Calculated properties

BCl3 on F-passivated α-Al2O3(1-102) with 8.2 terminal and 8.2 bridging F per nm², molecularly adsorbed at 0.82 per nm² by r2SCAN+rVV10 (remark: the surface is metastable, as it has a lower form; a bond of the surface opens) => shortest bond from adsorbate Cl to surface Al 2.37 Å, largest change in B-Cl bond length on adsorption 0.102 Å